Computed values

When Ni on Si's site in TaSi2 (P6222) is calculated with RPBE (remark: not checked against measurements), the formation energy above that of the most favorable Ni site, at the Ta-rich extreme where the formation energy of a native defect falls to zero is 0.00 eV, the formation energy above that of the most favorable Ni site, at the Si-rich extreme where the formation energy of a native defect falls to zero is 2.02 eV and the relative formation energy of Ni (most stable site = 0) at chemical potentials midway between the two limits is 0.00 eV.
When Al-site Ni (Ni_Al) in Al3Ti (I4/mmm) (Al site, Wyckoff position 4d, Al3Ti-type (D0_22)) is calculated with RPBE (remark: not checked against measurements), the formation energy above that of the most favorable Ni site, at the Al-rich extreme where the formation energy of a native defect falls to zero is 1.40 eV, the formation energy above that of the most favorable Ni site, at the Ti-rich extreme where the formation energy of a native defect falls to zero is 0.00 eV and the relative formation energy of Ni (most stable site = 0) at chemical potentials midway between the two limits is 0.20 eV.
We ran r2SCAN meta-GGA on Ni on Al's site in Mo3Al (Pm-3n) (remark: not checked against measurements) and found that its formation energy above that of the most favorable Ni site, at the Mo-rich extreme where the formation energy of a native defect falls to zero is 0.00 eV, its formation energy above that of the most favorable Ni site, at the Al-rich extreme where the formation energy of a native defect falls to zero is 0.87 eV and its relative formation energy of Ni (most stable site = 0) at chemical potentials midway between the two limits is 0.00 eV.
When Ni on Si's site in CoSi (P213) is calculated with RPBE (remark: not checked against measurements; it's magnetic in only some functionals), the formation energy above that of the most favorable Ni site, at the Co-rich extreme where the formation energy of a native defect falls to zero is 0.00 eV, the formation energy above that of the most favorable Ni site, at the Si-rich extreme where the formation energy of a native defect falls to zero is 3.08 eV and the relative formation energy of Ni (most stable site = 0) at chemical potentials midway between the two limits is 1.35 eV.